* ZrTiSnS6 [P3m1], neutral Ti vacancy, 36-atom cell, from the pure elements: rVV10 formation energy 6.86 eV
* CaNi3Al2 [P6/mmm], Ba substituting for Ca, 1 in 6: HSE density of states within about 0.4 eV of the Fermi level 0.289 states/eV per atom
* In12SeS3 [R-3m]: r²SCAN formation energy -0.28 eV per atom
* Pb3SSe2 [P2_1/m]: r²SCAN volume 28.5 Å³ per atom